With HSE06, we obtain for a (102)-oriented ZrSeS2 surface [P21/m] (top layer a half layer of S, then Se, a half layer of S and Zr, from the bulk band edges) an ionization potential of 5.76 eV.
Calculations on the (10-1) surface of LaNb3O9 [P21/m] (ending in 2 O over La and O, from the bulk band edges) with r2SCAN yield an ionization potential of 6.00 eV.